Calculated properties

crystal, symmetry, system, functional, remark, result
HfZrO4, Pc, "silicon-vacancy pair (Si_Hf–V_O), polar orthorhombic phase, Hf and Zr in alternate (001) planes, charge -2, at a 3-fold site of O, C1 symmetry, atom: the defect's Si, with 2 O, 1 Zr and 1 Hf as neighbours", PBEsol at r²SCAN's lattice, -, highest single-atom vibrational wavenumber with all other atoms frozen 450 cm-1
clean (-111) face of ZrO2 in the monoclinic phase, -, "O atom (bonded to O, and to 2 Zr of the surface) of intact adsorbed O3, θ = 0.75 nm⁻²", r²SCAN on r²SCAN+rVV10 geometries, "less sure, as electrons probably drifted into a level that the hole pulls down", "Bader atomic charge q(O) in the core-hole final state, hole charge counted -0.37 e; Bader electrons gained by the adsorbate upon core-hole creation (overestimates the charge transfer) 0.43"
an adlayer of atomic N on Al/Cu-terminated η2-CuAl(001) (axes b < c < a), -, 1.23 nm² cell, optB88-vdW//rev-vdW-DF2, not checked against measurements; the surface itself rearranges; lies above a mixture of thinner and denser layers in rev-vdW-DF2, mean energy of formation per adsorbate from N2(g) at 2.4 per nm² -0.72 eV; mean energy of formation per adsorbate from N2(g) at 4.1 per nm² -0.81 eV; mean energy of formation per adsorbate from N2(g) at 6.5 per nm² -0.91 eV
reaction Ir(C2H4)2(acac)* → Ir(C2H4)(acac)* + C2H4* on Ir(211) precovered with 7.7 O per nm², -, "1.82 nm² cell, acac: acetylacetonate", RPBE//rev-vdW-DF2, DFT didn't follow the whole path; the clean surface's value is doubtful; it binds differently on the clean surface, "transition-state destabilization relative to the clean surface, both energies referenced to the gas (positive = less stable) 1.75 eV"
a bilayer of GaSe-type GaInS2 (S-In-Ga-S from the bottom) on PtSe2 in AbC CaaC stacking, -, "sites lettered from the bottom, anions in capitals, strained to a common lattice", DFT-LDA, not checked against measurements, energy relative to AbC AbbA stacking 73.59 meV per unit cell; perpendicular distance between facing atomic planes of neighbouring layers 3.606 angstrom; potential step (top vacuum minus bottom vacuum) 353.8 mV
adsorbed Sb monomer on the clean (001) surface of beta-Mo2N, -, -, rev-vdW-DF2, -, "shortest distance to an Mo atom at the most stable adsorption site 2.82 angstrom; adatom height at the lowest-energy site, relative to the outermost atom of the clean surface 1.66 angstrom; Bader charge in the most favourable adsorption site -0.35 e; absolute Hirshfeld spin moment of the adatom at its most stable site 0.00 μ_B"
"indium zinc oxide (amorphous, 1 In per 5 Zn)", -, "Zn atom (bonded to 4 O; 3.78 Å from the defect) at an O vacancy holding two H (charge +2; as one H on metal and a hydroxyl; the missing O was bonded to 2 In and 2 Zn; nearest metals Zn at 1.9 Å, Zn at 1.9 Å, In at 2.6 Å, In at 2.9 Å and Zn at 3.3 Å)", r²SCAN, such values missed their lab check; a learned potential made the glass, C_Q(⁶⁷Zn) 14.4 MHz; electric-field-gradient (EFG) asymmetry η 0.34
initially unpassivated palladium (111) surface with fluorine adsorbed to an areal density of 5.1 atoms/nm², -, "reaction F(g) → F(surface), periodic surface cell, 0.79 nm² in area", RPBE//r²SCAN+rVV10, r2SCAN+rVV10 missed its lab check; its electronic state is in doubt; r2SCAN+rVV10's magnetism here may be an artefact, "coverage-averaged reaction energy, 0 → this coverage -2.72 eV"
second transition state in the aqueous cleavage of the Si-O bond of Si(OH)3-OPO(OH)2 (a cluster model of phosphosilicate glass) by acid hydrolysis with H3O⁺, -, "3 further explicit waters, etchant at 1 mol/L, associative path; at this point: H transfer", ωB97M-V/SMD//B3LYP-D4, -, Wiberg bond index (WBI) for the Si-O bond to the departing group 0.40
polar orthorhombic (Pca21) HfO2 with Ba on 6.25% of the cation sites and compensating vacancies on 3.12% of the O sites, -, "(111) film at 0% biaxial strain, one quasi-random Hf30Ba2O62 cell, single domain, axis 1 the long one and 3 along the polarization as counted from fluorite", r²SCAN+rVV10, not checked against measurements, C44 93 GPa; C55 84 GPa; C66 112 GPa
β-Ga2O3, C2/m, "iron-sulfur pair (Fe_Ga–S_O), global-minimum configuration found for each charge state", DD-r²SCAN, the supercell may bias an open shell's anisotropy; not checked against measurements, "∂E^f/∂ε_biax, (001) plane, tensile ε > 0, q = +2, E_F = VBM -125 meV/%; dE_f/dε (uniaxial stress ∥ [100], tensile ε > 0, q = +2, E_F = E_VBM) 23 meV/%"
CoSi2, Fm-3m, gallium-on-cobalt substitution (Ga_Co), r²SCAN, -, Ga Bader charge -0.47 e; atomic magnetic moment of gallium 0 μ_B; Ω_rel 9.4 Å3; d_min(Ga-Si) 2.48 angstrom
OH⁻-induced splitting of Si(OH)F2-OSiH3 (SiO2 model cluster) at its Si–O bond under aqueous conditions, -, "1 M etchant, 4 more waters treated explicitly, associative channel", DLPNO-CCSD(T)/CBS//B3LYP-D4 plus ωB97M-V/SMD solvation, this method missed its lab check, "free energy of the pre-reaction complex with respect to the isolated reactants at 25 °C -41.3 kJ/mol; first transition-state free energy with respect to infinitely separated reactants (silicon–oxygen bond formation and hydrogen transfer, 25 °C) 24.1 kJ/mol; Gibbs free energy of the first intermediate (adduct) relative to the separated reactants at 25 °C 22.3 kJ/mol; Gibbs free energy of the second intermediate (adduct) relative to the separated reactants at 25 °C -52.1 kJ/mol; ΔG(TS3, Si–O cleavage) vs. separated reactants at 25 °C 10.7 kJ/mol; Gibbs free energy change from the separated reactants to the product complex at 25 °C -29.0 kJ/mol"
"indium gallium oxide (amorphous, 1 In per 1 Ga)", -, "H atom (of a hydroxyl; nearest O at 0.976 and 2.14 Å; its O has In at 2.18 Å (which has 4 O), In at 2.24 Å (6 O), Ga at 2.24 Å (5 O)) at interstitial H (charge -1; as a hydroxyl; nearest metals In at 2.4 Å, Ga at 2.6 Å, In at 2.8 Å, Ga at 3.1 Å and Ga at 3.3 Å)", r²SCAN, "such values missed their lab check, which had only other elements; a learned potential made the glass; metals trap two of the electrons, and in HSE06 such forms are almost never as stable as charge +1", ²H quadrupole coupling constant C_Q 0.271 MHz; electric-field-gradient (EFG) asymmetry η 0.05
TaC, Fm-3m, "helium interstitial defect (He_i), energetically preferred site, He with 4 C and 4 Ta neighbors", r²SCAN, -, "He LVM energy (lowest of 3 modes, fixed host) 90 meV; He LVM energy (middle of 3 modes, fixed host) 90 meV; highest vibrational mode energy ħω of He (host atoms fixed) 90 meV"
glassy As2Se3, -, "one He atom, lowest-energy site in one cell, centered 3.2 Å from the nearest atom of the pristine glass, shortest contact He–As 3.24 Å", rev-vdW-DF2 on r²SCAN+rVV10 geometries, not checked against measurements; a learned potential made the glass, "E_sol (vs. free gas, < 0 if bound) -0.02 eV"
crystalline InGaZnO4 (R3m) containing 4.9×10²⁰ cm⁻³ of substitutional H on 1% of the O positions, -, "Ga and Zn separated into different layers, periodic neutral dopants, 1Ga+3Zn neighbor site, undoped r2SCAN lattice parameters, w/o SOC", TASK on r²SCAN geometries, not checked against measurements, number of delocalised electrons contributed per dopant 1
metathesis reaction W(CH3)2F4 + Al(CH3)3 → W(CH3)3F3 + Al(CH3)2F in the gas phase, -, -, PBE0-D3(BJ)//ωB97X-D3(BJ), not checked against measurements, molar reaction enthalpy Δ_rH at T = 298 K -45.9 kJ/mol
solid Pb(C14H24P)2 (C14H24P has SMILES Cc1c(C(C)(C)C)[p-]c(C(C)(C)C)c1C), -, P21/c molecular crystal with 4 formula units in the primitive unit cell, rev-vdW-DF2, -, D_calc 1.518 g/cm^3; unique-axis lattice constant 15.340 angstrom
surface-hydroxylated m-HfO2(001) (7.6 OH_br/nm²), -, "surface Hf atom (bonded to 6 O, and to O of the adsorbate; 1.1 Å below the adsorbate-free surface's top heavy atom) beside intact adsorbed acetylacetone (enol), θ = 0.95 nm⁻²", r²SCAN on r²SCAN+rVV10 geometries, "at best metastable, as a reacted form is lower", "ground-state q_Bader(Hf) 2.65 e; Bader atomic charge q(Hf) in the core-hole final state, hole charge counted 2.80 e"
clean (110) face of GaAs, -, "reaction Ga(CH3)3(g) → Ga(CH3)2* + CH3* (dissociative adsorption; Ga(CH3)2 goes to the Sb atom and CH3 to the Ga atom) at two bonded surface atoms (bare Ga and bare Sb), slab model with a 1.35 nm² lateral cell", r²SCAN+rVV10, -, "r(Ga-Sb), bond formed, in the product geometry 2.62 angstrom; r(C-Ga), bond formed, in the product geometry 1.97 angstrom"
V_Si defect near SiO2-covered Si(001) (model 3), -, "7.6 Å into the Si from interface 1, at a site bonded to 4 Si", HSE, one site in one model; this method missed its lab check, "(0/-1) charge transition level above the a-SiO2 VBM 4.08 eV; trap depth below the conduction band of amorphous SiO2, 0/-1 transition 3.40 eV; -1/-2 CTL with respect to the VBM of Si 0.95 eV; depth of the (-1/-2) transition level below the Si conduction band edge 0.18 eV; (-1/-2) charge transition level above the a-SiO2 VBM 4.36 eV; trap depth below the conduction band of amorphous SiO2, -1/-2 transition 3.11 eV"
the aqueous cleavage of the Ta-O bond of TaO(OH)2-OTaO(OH)2 (a cluster model of Ta2O5) by HF2⁻, -, "2 further explicit waters, etchant at 1 mol/L, a path on which the metal first binds the new group", PBE0-D3(BJ)/SMD//B3LYP-D4, "this method missed its lab check; the change with temperature is unreliable; the metal has fewer neighbors than in many solids, so may react far more easily than its film; the metal may hold too few waters; ωB97M-V's barriers on metals are below measured ones; forms with a further bridge, which can be much lower, were left out", log10 of the reaction rate per bond in 1/s from the Eyring equation at 80 °C with 1 M etchant 3.4
"GaN (0001) growth surface, 2×2, with N adatoms and H surface coverage", -, "reaction AlCl3(g) + H* → AlCl2* + HCl(g) (exchange with a surface group; the molecule's Cl atom bonds to the surface group's H atom, and the rest of the molecule stays on the surface) at a surface N adatom, slab model with a 1.05 nm² lateral cell", ωB97M-V//r²SCAN+rVV10, not checked against measurements; a lower path may exist; no saddle was found, E_a from the adsorbed state 3.96 eV
"Ge(GeH3)3-GeH3 + H2O2 reaction in water (Ge–Ge bond oxidation, Ge cluster model)", -, "one-step oxidation, [etchant] = 1 M, 3 extra explicit H2O", LC-ωPBE-D3(BJ)/SMD//B3LYP-D4, this method missed its lab check; the change with temperature is unreliable; ωB97M-V's barriers for Ge and SiGe are far above those from measured etch rates, log10 of the reaction rate per bond in 1/s from the Eyring equation at 80 °C with 1 M etchant -17.8
pristine GaAs(110), -, "surface Ga atom (bonded to 3 As, and to F of the adsorbate; 2.4 Å below the adsorbate-free surface's top heavy atom) beside reacted ClF3 (split into Cl (on As), F (on As) and 2 × F (on Ga)), θ = 0.74 nm⁻²", HSE06 ΔSCF on r²SCAN+rVV10 geometries, "its lab check passed, but had no case like this; its calibration, in a metal, may not carry over; other products may be lower", "Ga 2p3/2 core-level binding energy (CLBE, from the surface's pre-adsorption vacuum level, aligned to one measured peak) 1122.37 eV"
Si, -, "platinum-fluorine pair (Pt_Si–F_i), global-minimum configuration found for each charge state", HSE, -, "defect relaxation volume in charge state +1 at E_F = E_VBM 7.1 Å3; trace of the relaxation volume tensor for q = +1, E_F at the CBM 4.3 Å3; ∂E^f/∂ε_biax, (001) plane, tensile ε > 0, q = +1, E_F = VBM -55 meV/%; dE_f/dε for uniaxial stress ∥ [110] (ε > 0 in tension, q = +1, E_F = E_VBM, min. over orientations) -84 meV/%; formation energy change per unit tensile strain under [110] uniaxial stress, highest value over orientations, q = +1, E_F at the valence band maximum 33 meV/%"
WCl6 + CH3SH → W(CH3S)Cl5 + HCl (gas-phase protonolysis), -, -, transition-state theory with Eckart tunneling on PW6B95-D3(BJ)//ωB97X-D3(BJ) (ωB97X-V for some structures), the same calculation in ωB97M-V missed its lab check on rates, decadic logarithm of the reaction rate constant in cm³ per molecule per second at 100 °C in the high-pressure limit -25.6; decadic logarithm of the reaction rate constant in cm³ per molecule per second at 200 °C in the high-pressure limit -23.1; decadic logarithm of the reaction rate constant in cm³ per molecule per second at 300 °C in the high-pressure limit -21.4; decadic logarithm of the reaction rate constant in cm³ per molecule per second at 400 °C in the high-pressure limit -20.2
Rh, Fm-3m, "cleavage through a sheet of Ti on Rh sites in the (111) plane, 4.0 Ti per nm² or 1 per 4 primitive cells of the plane, neutral cell, cut between atomic planes 2.19 Å apart", RPBE on rescaled r²SCAN geometries, not checked against measurements; may be of another magnetic state, "W_sep(with Ti) − W_sep(pure) per Ti atom for rigid cleavage 0.45 eV; σ_max of the rigid traction–separation curve (estimated at the r²SCAN peak position) 30.2 GPa; estimated change in peak cohesive stress (σ_max − σ_max,pure)/σ_max,pure at the r2SCAN peak-traction opening 1.4 %"
"one Mo adatom at the A step of Ti(0001), the step with a square microfacet", -, -, GGA-PBEsol, "the same calculation in r2SCAN+rVV10 missed its lab check on barriers; the adatom is metastable, as it's lower once it enters or rearranges the surface; it may sink or react before it hops", "ledge diffusion barrier, hopping at the foot of the step 0.445 eV; downhill hopping barrier across the step, from the upper edge 1.758 eV; E_a for step descent by exchange (initial state at the upper step edge) 0.093 eV"
"germanium dangling bond with two Si back-bonds and one Ge back-bond near the SiO2/Si0.5Ge0.5(001) interface, Si0.5Ge0.5 relaxed", -, "0.5 Å into the Si0.5Ge0.5 from interface 2, total charge +1, reaction: Ge-H + H in a bond of the channel → bare Ge + H2", HISS, one path at one site in one model; the reactants have a lower arrangement; the same calculation in HSE06 missed its lab check, relative IS energy (reference: neutral dangling bond alone + H2 gas + hole at E_v of Si0.5Ge0.5) -0.03 eV
zinc-blende GaP, F-43m, "Te on P's site next to interstitial H, charge +1, spin 1/2, about Cs symmetry, nucleus: Ga with 3 P at 2.32 to 2.36 Å, 1 H at 2.61 Å and 1 Te at 2.66 Å, 3.69 Å from the atom with the most spin", r²SCAN on HSE06 geometries, this charge is never the stable one, spin density integrated over the atom's Voronoi cell 0.042 electrons